First-principles data

Compound, Case, Method, Remark, Shortest adsorbate–surface N–Hf distance [Å], Shortest donor-H-to-acceptor distance in N-H···O hydrogen bonds from the adsorbate [Å], Maximum change in C–N bond length upon adsorption [Å], Maximum change in N–H bond length upon adsorption [Å], Maximum change in C–H bond length upon adsorption [Å]
"HNMe2 adsorbed on fluorinated monoclinic HfO2(001), with 7.6 bridging F per nm²", "coverage 0.95 per nm², intact", r2SCAN+rVV10, "one of several forms of this termination; the surface is metastable, as it has a lower form", 2.35, 2.12, 0.026, 0.012, -0.010